Simulation summary

r2SCAN+rVV10 run on nickel monocarbide in Cmcm finished: calculated density = 7.13 g/cm^3, decomposition energy (negative if stable) = 793 meV/atom, energy of cohesion = 5.52 eV per atom, electronic density of states at the Fermi level N(EF) = 0.45 per eV per atom
r2SCAN+U+rVV10 run on BiCo2GaO5 in Pca2_1 finished: calculated band gap = 1.20 eV
r2SCAN+U run on CsFeO2 in P2_1/c finished: net spin moment = 0.00 μB/atom
DFT-HSE06 run on ordered In0.2Al0.8N in Cc finished: mean atomic volume = 11.2 Å^3/atom
PET-MAD, harmonic, on a structure that the potential relaxed and DFT didn't run on SnSi2O5 in C2 finished: MLIP-predicted lowest ω_opt(Γ) (< 0 if imaginary) = 17 cm-1, MLIP highest zone-center phonon frequency without the non-analytical correction = 1198 cm-1, lowest cell-doubling zone-boundary phonon frequency (MLIP, imaginary modes shown as negative) = 7 cm-1, largest imaginary phonon frequency from a machine-learning potential (given as negative, 0 if none) = 0 cm-1, phonon ω_max (MLIP) = 1198 cm-1, mean phonon frequency ⟨ω⟩ (MLIP) = 467 cm-1
DFT-HSE06 run on Y2Os2O7 pyrochlore finished: mean atomic volume = 11.9 Å^3/atom
DFT-r2SCAN run on BaMn3S4 in Pma2 finished: mean atomic volume = 25.3 Å^3/atom
DFT-r2SCAN run on MnFe3B8 in Pm finished: shear modulus = 236 GPa, elastic modulus (E) = 569 GPa
DFT-r2SCAN run on CsPtAg in P4_2/mmc finished: ΔHf = 0.54 eV per atom
DFT-r2SCAN run on NaMnFeO5 in Cmc2_1 finished: net spin moment = 0.00 μB/atom
r2SCAN+U+rVV10 run on CoWO4(CO2) in Pc finished: ΔHf = -1.61 eV per atom
DFT-r2SCAN run on BeZr2O5 in P2_1/c finished: compression modulus = 157 GPa
r2SCAN+rVV10 run on LaThN in P4/nmm finished: ΔHf = -1.12 eV per atom
r2SCAN+U run on MoO(OH) in Pmn21 finished: E(lowest collinear) − E(spin spiral) = 0.0 meV per magnetic atom, twist rate of the spin spiral = 0 ° per nm, canting angle from collinear alignment of the spin spiral's closest spins that rotate relative to each other = 0.00 degrees
DFT-r2SCAN run on WFeSi in Pnma finished: net spin moment = 0.00 μB/atom
DFT-HSE06 run on NiTi2NbN5 in C2/m finished: calculated band gap = 0.49 eV